Calculated properties

DFT-r2SCAN gives C in Fd-3m (in biaxial tension in (110), equal strains in the plane, free along its normal) a length of the most stretched C–C bond at 0% biaxial strain of 1.541 Å, a length of the most stretched C–C bond at 0.8% biaxial strain of 1.553 Å, a length of the most stretched C–C bond at 2% biaxial strain of 1.572 Å, a length of the most stretched C–C bond at 4% biaxial strain of 1.604 Å, a length of the most stretched C–C bond at 6% biaxial strain of 1.638 Å and a length of the most stretched C–C bond at 8% biaxial strain of 1.673 Å.